First-principles data

[HSE06@PBE] HfPtS4 (space group P2/m), sheet, 1 layer (remark: doubtful: the cell's symmetry or starting geometry may have kept it from a lower structure): ionization potential = 6.55 eV
[HSE06@PBE] β-GaS (space group No. 194), 2D sheet, 2L: ionization potential = 6.46 eV [lab value: GaS (P63/mmc): ionisation energy 6.5 eV]
[PBE] GeSiO4 (space group Pc), (010) surface, 14.1 Å film: ionization potential = 8.03 eV
[PBE] scheelite-type RbTcO4 (001) (space group No. 88), film thickness 6.5 Å: ionization potential = 7.09 eV
[vdW-DF-cx] HfSiC2, (11-20)-oriented film, around 10 Å in thickness, indices relative to the ordered structure's axes: ionization potential = 3.52 eV
[r2SCAN] hexagonal PbZnSSe (10-10) (space group No. 186), film thickness 3.4 Å: ionization potential = 5.43 eV
[revTPSS] ordered As2Se0.5S2.5, 2D sheet: ionization potential = 5.68 eV
[PBE] monoclinic AgPS3 (110) (space group No. 12), film thickness 5.7 Å: ionization potential = 5.71 eV
[HSE06] MgZnSe2 (space group R3m), (11-20) surface, 12.2 Å film: ionization potential = 6.57 eV
[PBE] hexagonal LaCl3 (space group P63/m), (0001) surface, 10.8 Å film: ionization potential = 6.88 eV
[PBE] rhombohedral ordered HgSe0.4Te0.6 (11-20) (space group No. 160), film thickness 9.2 Å: ionization potential = 5.12 eV
[PBE] Ga2Al2P3As (space group Cm), (010) surface, 9.8 Å film: ionization potential = 5.42 eV
[PBE] monoclinic CuAlI4 (space group No. 12), 2D sheet, 3L: ionization potential = 4.28 eV
[HSE06] SiO2, (110)-oriented film, ~11 Å thick, outermost O replaced by Se: ionization potential = 7.21 eV
[HSE06@PBE] Ge3Si (space group P63mc), (10-10) surface, 10.2 Å film, hydrogen-capped: ionization potential = 4.76 eV
[HSE06@PBE] zinc blende BP (110) (space group No. 216), film thickness 9.6 Å: ionization potential = 6.01 eV